[HSE06] LuInS2 (R-3m): theoretical VBM–CBM gap = 1.2 eV
[HSE06] LiSrP (Pnma): theoretical VBM–CBM gap = 1.9 eV
[HSE06+D3] Cu3Ga3Te2I8 (#21): theoretical VBM–CBM gap = 2.3 eV
[HSE06] CaNb2O4 (#57): theoretical VBM–CBM gap = 2.1 eV